Computed values

Task: estimate the r²SCAN result for Ti2AgAu [P2/m] (4 + 4 superlattice).
Answer: mean distance from Ag to its 12 nearest neighbours 2.894 Å and mean distance from Au to its 12 nearest neighbours 2.880 Å